hydroxylated (101) face of α-cristobalite SiO₂ with 4.9 OH nm⁻² present as single silanols, band of the rock of CH3 bonded to Si (mixed with the antisymmetric Si-C stretch of CH3 bonded to Si; the 2nd highest in wavenumber of 3 such; 2 modes per cell) at the reacting site before the step O-SiMe3* + SiH(NMe2)3 → O-SiH(NMe2)2* + SiMe3(NMe2) (earlier: SiMe3(NMe2) binds at O-H and loses NMe2 as HNMe2), slab model with a cell area of 1.6 nm²
functional: r²SCAN+rVV10
share of the named motion in the band: 58 %